Calculated properties

compound, space group, theory, intermediate-to-maximum principal plasma frequency ratio, solar absorptance α_s (flat surface) [%], visible light transmittance of a film 10 nm thick [%], −ε′/ε″ (633 nm), optical reflectance for 633 nm light [%], reflectivity difference ΔR between polarisations at λ = 633 nm [points]
L12 ScAl3, Pm-3m, r2SCAN, 1, 40, 11, 0.00, 59, 0
gamma-Nb4N3, I4/mmm, r2SCAN, 1, 37, 16, 0.21, 64, 3